Within ωB97X-D3(BJ), gaseous HfI4 is found to have a molecular dipole moment of 0.00 D.
gaseous AlMe(SiH3) (name: methyl(silyl)aluminium) was studied in ωB97M-V without VV10//ωB97X-D3(BJ), where its molecular dipole moment equals 1.18 D.
Within ωB97M-V without VV10//ωB97X-D3(BJ), gaseous Ir(hfac)(C2H4) (name: (ethylene)(hexafluoroacetylacetonato)iridium) is found to have a molecular dipole moment of 1.33 D.
gaseous Rh(Me-amd)(CO)2 (Me-amd: N,N'-dimethylacetamidinate) was studied in PBE0-D3(BJ), where its permanent dipole moment equals 3.95 D, its E(HOMO) equals -5.97 eV, its theoretical HOMO-LUMO gap (E_LUMO − E_HOMO) equals 4.67 eV, its zero-point energy (ZPE) equals 390.4 kJ/mol and its standard entropy S° at 298 K equals 491 J/(mol K).